First-principles data

Formula; Case; Functional; Remark; Result
oxygen interstitial defect in amorphous In-Ga-Zn oxide of metal composition In:Ga:Zn = 2:3:1; site adopting a peroxide structure at charge 0, where one O sits 1.90 Å from Ga and 2.16 Å from In, and the other 1.94 Å from Ga and 2.18 Å from Zn, electron chemical potential at the CBM, energies relative to ½O2; HISS; "a learned potential made the glass; not checked against measurements, and a related check on crystals missed; a single hole may be bound too weakly; one site in one model; includes a lasting rearrangement of the glass"; formation energy (charge -1) -0.30 eV
AlAs (aluminum arsenide); C(As)–Te(As) complex, charge 0, atom: Te with 4 Al at 2.67 to 2.77 Å, part of the defect; PBEsol ΔSCF on r²SCAN geometries; "such values missed their lab check, which had only other elements; one k-point can split like atoms by about 0.3 eV"; core-level Te 3d binding-energy shift (relative to Te on As's site at charge +1) -0.36 eV